Computed values

[RPBE] Cu7Ag in Pmmm, No. 47 (remark: −0.34 eV on another face): adsorption energy of H less that of OH by RPBE = 0.00 eV
[RPBE] HoAl3 in Pm-3m (remark: +1.25 eV on another face): adsorption energy of H less that of OH by RPBE = 0.96 eV
[RPBE] Rh7Sn3 in C2/m, No. 12 (remark: −0.73 eV on another face): adsorption energy of H less that of OH by RPBE = -1.01 eV
[RPBE] BeGeSb2 in I-42d, No. 122 (remark: +0.95 eV on another face): adsorption energy of H less that of OH by RPBE = 0.32 eV